Simulation summary

With PBE+D3(BJ), we obtain for 2H-CSi a formation energy per atom of -0.28 eV atom⁻¹. When CSi (phase not stated) is measured, the formation enthalpy is -66.2 kJ/mol, or -0.343 eV/atom (298 K). With DFT-PBEsol, we obtain for BiO6Pb2V in Amm2, #38 a calculated energy gap of 1.25 eV. Calculations on GaIn3Te4 in P3m1, #156 with r²SCAN+D3(BJ) yield a B0 of 23 GPa. Calculations on BaSrHfTiO6 in F-43m with DFT-PBE yield a lattice parameter a of 8.155 Å, a density of 6.703 g/cm3 and a mean nearest-neighbour distance of 2.179 Å. With DFT-PBE, we obtain for Ti4ZnGeC2 in P-6m2 a mean density of states in a window of roughly ±0.2 eV centred on EF of 0.486 states/eV per atom. With DFT-PBEsol, we obtain for a sheet of ReS2Se2V (uniaxial strain of +0.5% in the sheet plane, transverse to the shortest primitive vector) a calculated energy gap of 1.02 eV. With PET-OMAD-S+D3(BJ) (machine-learned potential), we obtain for S2Se4Sn3 in P3m1, #156 (remark: doubtful: it relaxed to a cell whose proportions differ from the given one's by over 8%) a lowest Γ-point phonon frequency excluding acoustic modes (imaginary reported as negative) of 31.31 cm⁻¹. Calculations on Se8TaTi2V in Cmm2, #35 with DFT-r2SCAN yield a magnetization M of 0.16 μB/atom. Calculations on AlGaIn2O6 in Cm, #8 with DFT (LDA) yield a formation energy per atom of -2.27 eV atom⁻¹. With HSE06@PBE, we obtain for GeSi2N4 in R3m (at 16 GPa) a calculated direct band gap of 4.235 eV. Calculations on Sn2Pb5Si in P3m1 with DFT-r2SCAN yield a mean atomic volume of 37.1 Å3/atom. With HSE06@PBE, we obtain for BrCsF2Tl in Imm2, #44 (remark: doubtful: the step to a band edge, which was taken from another method's bands, may not hold here) a calculated energy gap of 3.34 eV.